Calculated properties

Task: estimate the LDA on r2SCAN+rVV10 geometries result for a freestanding (10-10)-oriented film of wurtzite ZnO (P63mc, 6 cation layers thick) (2×1 cell, bare, 1 Mg_Zn per 34 Å² cell, dopants in the outermost cation layer) (remark: not checked against measurements).
Answer: solution energy (taking up rock-salt MgO and giving off wurtzite ZnO) 0.258 eV per Mg and change on doping in the vacuum-level step (face near the dopants minus far face) 0.00 eV